Computed values

Tl2TeCl6 [R-3] by r2SCAN+rVV10 => density ρ 4.95 g/cc, energy above the convex hull of competing phases -46 meV atom⁻¹, cohesive energy per atom 2.71 eV per atom
LiCuHfSe3 [Cmc21] by PBE => density ρ 6.22 g/cc, energy above the convex hull of competing phases 9 meV atom⁻¹, cohesive energy per atom 4.24 eV per atom
ordered In0.5Ga0.5S [P6_3mc] by r2SCAN => density ρ 4.14 g/cc, energy above the convex hull of competing phases 37 meV atom⁻¹, cohesive energy per atom 3.49 eV per atom
Pt2PdLi2Na [P4/mmm] by r2SCAN => density ρ 10.02 g/cc, cohesive energy per atom 3.65 eV per atom, DOS at E_F 0.344 per eV per atom
Rh2YSi [R-3m] by r2SCAN+rVV10 => density ρ 8.18 g/cc, energy above the convex hull of competing phases 15 meV atom⁻¹, cohesive energy per atom 6.27 eV per atom, DOS at E_F 0.47 per eV per atom
NaAs3O4Cl2 [P1] by r2SCAN+rVV10 => density ρ 3.82 g/cc, energy above the convex hull of competing phases 45 meV atom⁻¹, cohesive energy per atom 3.81 eV per atom
CuLiTeI6 [R3] by r2SCAN+rVV10 => density ρ 5.04 g/cc, cohesive energy per atom 2.30 eV per atom
YNdSbTe3 [Pmm2] by r2SCAN+rVV10 => density ρ 6.98 g/cc, energy above the convex hull of competing phases 33 meV atom⁻¹, DOS at E_F 0.13 per eV per atom